First-principles data

Calculations on tetragonal Hf₄CoGa (P4/mcc) with SevenNet-0 (machine-learned potential) yield a Hill shear modulus of 28.09 GPa, a Young's modulus (Voigt–Reuss–Hill average) of 78.18 GPa, an elastic stiffness c11 of 151.9 GPa, an elastic stiffness c12 of 111.0 GPa, an elastic stiffness c13 of 96.98 GPa and an elastic stiffness c33 of 169.8 GPa.
With SevenNet-0+D3(BJ) (machine-learned potential), we obtain for monoclinic C₅H₄F₂OS₂ (C2/c) a Hill shear modulus of 4.22 GPa, a Young's modulus (Voigt–Reuss–Hill average) of 11.27 GPa and a Poisson's ratio from the Hill-averaged bulk and shear moduli of 0.334.
Calculations on hexagonal Ti₂S (P6₃/mmc) (in the unit cell of Ti₂Se) with PET-MAD-S 1.6 (machine-learned potential) yield a Hill shear modulus of 69.38 GPa, a Young's modulus (Voigt–Reuss–Hill average) of 170.1 GPa, an elastic stiffness c11 of 180.8 GPa, an elastic stiffness c12 of 50.32 GPa, an elastic stiffness c13 of 64.34 GPa and an elastic stiffness c33 of 216.1 GPa.
With LDA, we obtain for tetragonal Hf₂ZrCo₃ (P4/mmm) (remark: doubtful) a Hill shear modulus of 40.34 GPa, a Young's modulus (Voigt–Reuss–Hill average) of 112.9 GPa, an elastic stiffness c11 of 238.4 GPa, an elastic stiffness c12 of 163.2 GPa, an elastic stiffness c13 of 161.3 GPa and an elastic stiffness c33 of 229.6 GPa.